{"formula": "a Si dangling bond (backed by two Si and one O) near the interface of HfO2/SiO2 on Si(001)", "case": "0.6 Å into the Si from interface 1, the upper (001) face of Si against SiO2, total charge 0, reaction: Si• + H2O → Si-OH + H", "xc": "LC-ωPBE", "remark": "one path at one site in one model; the molecule starts bonded to another atom; the released atom ends up bonded, not free; an end point may not be fully relaxed; not checked against measurements", "energy of the initial state relative to the neutral dangling bond alone and H2O in the gas [eV]": -1.50}